| crystal | case | functional | remark | log10 of the prefactor of the reaction from the adsorbed state in s⁻¹ (250 °C) | log10 of the rate constant of the reaction from the adsorbed state in s⁻¹ (250 °C) |
|---|---|---|---|---|---|
| Si0.5Ge0.5(100)-(2×1), with one H on each dimer atom | reaction Ge-H* + SiHCl3 → Ge-SiHCl2* + HCl, 1.22 nm² cell, gas at 10 Pa | transition-state theory on r2SCAN+rVV10 | this method missed its lab check on sticking probabilities; an upper limit; one random arrangement of the alloy; other bonds change too; with estimated vibrations | 12.3 | -4.1 |